{"formula": "(11-20)-oriented ordered Ta0.5Nb0.5C surface", "sg": "#160", "case": "6.2-Å-thick slab", "xc": "HSE12s+SOC", "remark": "doubtful: it includes the strain energy of another functional's geometry", "surface energy γ [J m-2]": 3.58}
{"formula": "(100)-oriented LaPdAuGe2 surface", "sg": "#129", "case": "4.4-Å-thick slab", "xc": "PET-MAD-S 1.6 (machine-learned potential)", "surface energy γ [J m-2]": 1.01}
{"formula": "(010)-oriented Pb2SnS3 surface", "sg": "#59", "case": "18.6-Å-thick slab", "xc": "revTPSS", "remark": "doubtful: it includes the strain energy of another functional's geometry", "surface energy γ [J m-2]": 0.31}
{"formula": "(010)-oriented ordered Sr0.5Ca1.5Ge surface", "sg": "#26", "case": "9.0-Å-thick slab", "xc": "r2SCAN+D3(BJ)-ATM", "surface energy γ [J m-2]": 0.77}
{"formula": "YTiGe", "sg": "I4/mmm", "case": "(100) surface, 4.0 Å film", "xc": "HSE12", "remark": "doubtful: it includes the strain energy of another functional's geometry", "surface energy γ [J m-2]": 1.58}
{"formula": "Ru4FeIr4", "sg": "I4/mmm", "case": "(110) surface, 11.3 Å film", "xc": "r2SCAN", "surface energy γ [J m-2]": 3.28}
{"formula": "(110)-oriented Mg3BN3 surface", "sg": "#123", "case": "6.5-Å-thick slab", "xc": "BLYP", "remark": "doubtful: it includes the strain energy of another functional's geometry", "surface energy γ [J m-2]": 0.47}
{"formula": "(001)-oriented USb surface", "sg": "#225", "case": "9.1-Å-thick slab", "xc": "MACE-MPA-0 (machine-learned potential)", "surface energy γ [J m-2]": 0.77}
{"formula": "(110)-oriented BaCuBi surface", "sg": "#109", "case": "6.6-Å-thick slab", "xc": "HISS", "remark": "doubtful: it includes the strain energy of another functional's geometry", "surface energy γ [J m-2]": 0.50}
{"formula": "(010)-oriented Cs2AgCuO4 surface", "sg": "#38", "case": "7.8-Å-thick slab", "xc": "SevenNet-0 (machine-learned potential)", "surface energy γ [J m-2]": 0.18}
{"formula": "(010)-oriented W2Si surface", "sg": "#70", "case": "8.4-Å-thick slab", "xc": "r2SCAN+SOC", "remark": "doubtful: it includes the strain energy of another functional's geometry", "surface energy γ [J m-2]": 2.74}
{"formula": "(10-10)-oriented Y3IrAu2In3 surface", "sg": "#189", "case": "19.8-Å-thick slab", "xc": "vdW-DF-C09", "remark": "doubtful: it includes the strain energy of another functional's geometry", "surface energy γ [J m-2]": 1.63}